Computed values

formula & space group & system & functional & remark & mean transverse strain [%] \\
\hline
EuNb$_{2}$O$_{6}$ & No. 123 & uniaxially strained by -1% along [001] & PBEsol & - & 0.266 \\
stannite Cu2MnSnS4 & I-42m & -0.75% uniaxial strain along [100] & PBE & doubtful & 0.291 \\
SrCaZr$_{2}$O$_{6}$ & No. 121 & uniaxially strained by -2% along [001] & PBEsol & - & 0.579 \\
39R-silicon carbide & - & uniaxially strained by +0.75% along [0001] & PBEsol & - & -0.069 \\
ordered Ge$_{0.2}$Si$_{0.8}$C & No. 119 & uniaxially strained by -1.2% along [110] & PBEsol & - & 0.323 \\
gray selenium (Se) & - & uniaxially strained by +3% along [11$\bar{2}$0] & PBE+D3(BJ) & - & -0.710 \\
Ga5AlN6 & R3 & -0.5% uniaxial strain along [0001] & r2SCAN & - & 0.099 \\
Ru4Ir3 & P3m1 & -0.75% uniaxial strain along [11-20] & PBEsol & - & 0.182 \\
HfTi$_{3}$AlN$_{3}$ & No. 164 & uniaxially strained by +1.2% along [0001] & LDA & - & -0.254 \\
2H-indium arsenide & - & uniaxially strained by +1% along [1$\bar{1}$00] & PBE & - & -0.273 \\
B11 TiAg & P4/nmm & +0.75% uniaxial strain along [001] & PBEsol & - & -0.297 \\
ordered Cd$_{0.2}$Hg$_{0.8}$S & No. 119 & uniaxially strained by +4.5% along [110] & PBE & - & -1.871 \\